We ran r²SCAN+rVV10 on the reaction N-H* + Hf(MeCp)2Me2 → N-Hf(MeCp)Me2* + MeCpH (Hf(MeCp)2Me2 = dimethylbis(methylcyclopentadienyl)hafnium) on a-Si3N4 surface bearing 4.3 NH2 groups and 4.3 NH groups per nm² (2.33 nm² surface unit cell) (remark: this method missed its lab check on barriers; its edge-sharing tetrahedra may be unusually reactive; one patch of a glass that a learned potential made; the slab has a lower form) and found that its Ea from the adsorbed state is 1.88 eV and its apparent barrier (transition state vs. separated reactants) is 0.99 eV. We ran r²SCAN+rVV10 on the reaction O-H* + MoCl5 → O-MoCl4* + HCl at a full inhibitor layer of tris(dimethylamino)(methyl)silane (bound by SiMe(NMe2)3 + H* → SiC5H15N2* + C2H7N; 1.4 per nm²) on amorphous SiO2 surface with an OH density of 4.1 nm⁻² (1.45 nm² surface unit cell) (remark: not checked against measurements; from a constrained structure, not a true saddle; one patch of a glass that a learned potential made; the adsorbed precursor is ionized, so this holds only at about one per cell; the slab has a lower form) and found that its Ea from the adsorbed state is 0.70 eV. We ran r²SCAN+rVV10 on the etch step *Al + *OH + HF(g) → *Al-F + H2O(g) (HF turning OH into H2O) on hydroxylated α-Al2O3(0001), with 5.1 terminal OH and 5.1 bridging OH per nm² (1.37 nm² cell) (remark: not checked against measurements) and found that its intrinsic activation energy (relative to the adsorbed reactant) is 0.19 eV, its energy of the transition state relative to the isolated reactants is -0.73 eV, its Ea,rev (from the adsorbed products) is 0.77 eV and its Ea,overall (largest rise from any state to a later one, incl. desorption) is 0.97 eV. When the reaction aniline → NHPh* + H* (by N-H scission, opening one of the surface's Si-Ge bonds) on Si0.5Ge0.5(100), with OH on each dimer's Si and H on its Ge, on alternate sides of the row (1.22 nm² surface unit cell) is calculated with optB88-vdW//r²SCAN+rVV10 (remark: r2SCAN+rVV10 missed its lab check on barriers; a higher saddle may lie on the way; one random arrangement of the alloy), the Ea from the adsorbed state is 0.91 eV and the apparent barrier (transition state vs. separated reactants) is 0.06 eV. We ran HSE06-D3(BJ)//r²SCAN+rVV10 on the reaction [C2H3O2]* + Hf(OtBu)4 → OtBu* + [C2H3O2]Hf(OtBu)3* (Hf(OtBu)4 = tetrakis(tert-butoxo)hafnium) at a full inhibitor layer of acetic acid (bound by AcOH + OH* → C2H3O2* + H2O; 6.7 per nm²), less one molecule per cell, on amorphous HfO2 surface with an OH density of 6.7 nm⁻² (1.19 nm² surface unit cell) (remark: not checked against measurements; crowded by its periodic images; from a constrained structure, not a true saddle; one patch of a glass that a learned potential made; other bonds change too) and found that its Ea from the adsorbed state is 2.01 eV. When the reaction SiCl4 → SiCl3* + Cl* on bare Si(100), with buckled dimers (p(2×2)) (1.18 nm² cell) is calculated with HSE06-D3(BJ)//r²SCAN+rVV10 (remark: r2SCAN+rVV10 missed its lab check on barriers; a lower path may exist; the path was followed in a higher electronic state), the Ea from the adsorbed state is 0.34 eV and the apparent barrier (transition state vs. separated reactants) is -0.28 eV. We ran rev-vdW-DF2//r²SCAN+rVV10 on the reaction PCl3 → PCl2* + Cl* on Ge(100) (2×1) reconstructed surface with every dimer atom capped by one H (1.28 nm² surface unit cell) (remark: r2SCAN+rVV10 missed its lab check on barriers; a lower path may exist; a structure isn't fully relaxed; other bonds change too; the saddle may be that of another motion) and found that its Ea from the adsorbed state is 1.81 eV and its apparent barrier (transition state vs. separated reactants) is 1.53 eV.